First-principles data

crystal  system  functional  remark  Et − Ev (+1/0), 4H-SiC [eV]
O vacancy close to the interface between SiO2 and 4H-SiC(1-100)  0.4 Å into the amorphous SiO2 from interface 1, at a site bonded to 2 Si  DFT-r2SCAN  one site in one model; one charge is only metastable; the same calculation in HSE06 missed its lab check  -0.20